Computed values

## In<sub>2</sub>GaAlSe<sub>6</sub> (R3), uniaxial [0001] strain of +2.25%, laterally clamped
PBE results
remark: doubtful
density of states within about 0.2 eV of the Fermi level: 0.016 states/eV per atom

## AgInAsCl (I212121), -0.5% biaxial strain in the (001) plane
SevenNet-0+D3(BJ) (machine-learned potential) results
remark: doubtful: it relaxed to a cell whose proportions differ from the given one's by over 8%
volume: 27.4 Å³/atom

## Ge3SSeTe (P3m1), -2.25% biaxial strain in the (11-20) plane
PBE results
lattice constant a: 3.953 Å
lattice constant c: 10.19 Å
density: 5.411 g/cm³
mean distance to the nearest neighbour: 2.661 Å
shortest distance from Se to its first shell of neighbours: 2.653 Å
strain normal to the (11-20) plane: 1.064 %

## Ti<sub>2</sub>N<sub>2</sub>O (#36), keeping the Ge<sub>2</sub>N<sub>2</sub>O lattice
B3LYP results
calculated smallest direct gap: 3.518 eV

## Sc2Se2Te (R3m)
rev-vdW-DF2 results
formation energy: -1.52 eV/atom

## CuZrSi<sub>2</sub> (#129)
r2SCAN results
lattice constant a: 3.687 Å
lattice constant c: 9.105 Å
density: 5.660 g/cm³
mean distance to the nearest neighbour: 2.534 Å
shortest distance from Cu to its first shell of neighbours: 2.387 Å
longest distance from Cu to its first shell of neighbours: 2.607 Å

## SnZrO<sub>4</sub> (#31)
PBE results
calculated smallest direct gap: 2.032 eV

## Zn<sub>6</sub>SeS<sub>2</sub>Te<sub>3</sub> (#157)
PET-OMat-S (machine-learned potential) results
volume: 25.4 Å³/atom

## O3-type CrNaS<sub>2</sub> (#166), -3% (0001) biaxial strain
r2SCAN results
lowest optical phonon at the zone centre (negative if imaginary): 153.4 cm⁻¹

## cubic perovskite NiKF<sub>3</sub>
r2SCAN results
net magnetic moment: 0.00 μB/atom

## Bi<sub>2</sub>FeAlO<sub>6</sub> (#12)
MACE-MPA-0 (machine-learned potential) results
shear modulus (Hill average): 68.91 GPa
Young's modulus (Hill average): 171.0 GPa

## Ta<sub>8</sub>C<sub>5</sub> (#166)
PET-MAD-S 1.6 (machine-learned potential) results
shear modulus (Hill average): 127.9 GPa
Young's modulus (Hill average): 326.1 GPa
elastic constant C11: 418.4 GPa
elastic constant C12: 134.1 GPa
elastic constant C13: 160.9 GPa
elastic constant C33: 425.3 GPa